{"compound": "ZrTiV10", "space_group": "C2/m, No. 12", "method": "MACE-MPA-0 (machine-learned potential)", "volume per atom [A^3/atom]": 14.5}
{"compound": "ZnCd2STe2", "space_group": "C222, No. 21", "method": "r2SCAN", "remark": "without LO-TO splitting", "highest optical phonon frequency at Γ [cm^-1]": 250}
{"compound": "BaCaAg2Sn2", "space_group": "Imm2, No. 44", "method": "MACE-MPA-0 (machine-learned potential)", "K_0 [GPa]": 36}
{"compound": "CaMgZnAl", "space_group": "F-43m, No. 216", "method": "PET-MAD-S 1.6 (machine-learned potential)", "polycrystalline shear modulus in the Voigt-Reuss-Hill approximation [GPa]": 20.46, "E_VRH [GPa]": 52.85, "c11 [GPa]": 59.17, "c12 [GPa]": 33.72, "c44 [GPa]": 28.14, "isotropic Poisson ratio (VRH)": 0.291}
{"compound": "zinc(II) oxide", "space_group": "P63mc, No. 186", "system": "+1% biaxial strain parallel to (11-20)", "method": "vdW-DF-cx", "calculated energy band gap [eV]": 0.62, "measured": "unstrained ZnO (wurtzite, P63mc): band gap = 3.37 eV (bulk)"}
{"compound": "Ag2ZnSiTe4", "space_group": "I-42m, No. 121", "method": "r2SCAN", "volume per atom [A^3/atom]": 30.0}
{"compound": "PtMg2", "space_group": "Fm-3m, No. 225", "method": "PBEsol", "remark": "doubtful", "density of states within about 0.4 eV of the Fermi energy [states/eV per atom]": 0.319}
{"compound": "Zr4Rh4Bi3Sb", "space_group": "P-43m, No. 215", "method": "PBEsol", "optical anisotropy Δn (n_e − n_o)": 0.000}
{"compound": "magnesium aluminum oxide spinel", "system": "uniaxial [111] strain of -1.2%", "method": "r2SCAN", "ΔE vs. the undeformed cell [meV per atom]": 1.574, "uniaxial normal stress (compression negative) [GPa]": -4.447}
{"compound": "SrPdGa3", "space_group": "I4mm", "method": "PBEsol", "K_0 [GPa]": 72}
{"compound": "ZnAg5", "space_group": "P4/mmm, No. 123", "method": "r2SCAN", "volume per atom [A^3/atom]": 16.7}
{"compound": "rhombohedral Ba2BiSbO6", "system": "with the lattice vectors of Sr2BiSbO6", "method": "HISS", "min. optical phonon freq. at Γ (imag. as negative) [cm^-1]": 57.37}